Simulation summary

Calculations on a (010) slab of Pd₂Nb (space group Immm) (11.7 Å thick film) with PET-OMAD-S (machine-learned potential) yield a surface energy of 2.4 J m⁻².

With SevenNet-0 (machine-learned potential), we obtain for BeCd4S5 (space group I-4) a volume of 23 Å³ per atom.

With HSE12, we obtain for a neutral Sn-on-Se antisite defect (Sn_Se) (site 1 of 8) in Pt₃Sn₂S₂Se₈ (space group P3m1) (45-atom supercell) (remark: doubtful: the average over energy may be far from the value at the Fermi level itself, and can even change the other way) a N(E) within ~0.4 eV of EF of 0.089 states/eV per atom.

With r2SCAN+D3(BJ), we obtain for Zr₄S₃OH₄Br₄ (space group R3m) a hole conductivity effective mass (directional harmonic mean) of 1.231 m_e and a formation energy referenced to the R3m phases of ZrSHBr and ZrOHBr of 5.194 meV atom⁻¹.

With r2SCAN+SOC, we obtain for PdTi₅Sb₂ (space group I4/mcm) a N(E) within ~0.4 eV of EF of 1.119 states/eV per atom.

Calculations on a Nb atom occupying a Sc lattice site (Nb_Sc) in C15 Ir₂Sc (space group Fd3̄m) (site fraction 1/8) with DFT (r2SCAN) yield an energy of substitution of 1.9 eV.

With r2SCAN+D3(BJ)-ATM, we obtain for the (010) surface of Ga2AlAsSe3 (space group Cm) (3.9 Å film) a surface energy of 0.5 J m⁻².

Calculations on a neutral Ti monovacancy (V_Ti) in Pd₆MoTi (space group Pmm2) (32 atoms per supercell, pure elements as reference) with DFT-PBEsol yield a defect formation enthalpy ΔHf of 3.7 eV.

With PET-OMat-S (machine-learned potential), we obtain for Rb2NiCl5 (space group I4mm) an arithmetic mean of the Voigt and Reuss shear moduli of 5.80 GPa, an E_VRH of 14.80 GPa, an elastic stiffness c11 of 18.04 GPa, an elastic stiffness c12 of 7.12 GPa, an elastic stiffness c13 of 8.35 GPa and an elastic stiffness c33 of 15.59 GPa.

Calculations on CdZn4SeTe4 (space group Imm2) with hybrid DFT (HSE06) yield an E_form of -0.7 eV/atom.

With OFR2, we obtain for a neutral Rh monovacancy (V_Rh) (site 1 of 3) in InRh₄Sr₂As₃ (space group P4̄m2) (30 atoms per supercell, pure elements as reference) (remark: doubtful: it includes the strain energy of another functional's geometry) a defect formation enthalpy ΔHf of 1.0 eV.

Calculations on a (100) slab of Al₂ZnPtY (space group I4mm) (10.2 Å thick film) with DFT-PBEsol yield a work function Φ of 4.2 eV.

With DFT (r2SCAN), we obtain for UPdIn (space group P-62m) a volume of 22 Å³ per atom.

With r2SCAN+SOC, we obtain for a Pd atom occupying a Rh lattice site (Pd_Rh) in RhTi₂ (space group I4/mmm) (site fraction 1/9) (remark: doubtful) an energy of substitution of 0.8 eV.

Calculations on a (100) slab of GaAg₂Sr₂ (space group C2/c) (15.0 Å thick film) with hybrid DFT (HSE06) yield a calculated electronic band gap of 0.0 eV.

With RS-DDH, we obtain for a neutral H monovacancy (V_H) (site 2 of 3) in YLiB₄H₁₆ (space group P4̄2m) (44-atom supercell) (remark: doubtful) a calculated maximum bandgap in the neighbourhood of the Fermi energy of 3.931 eV.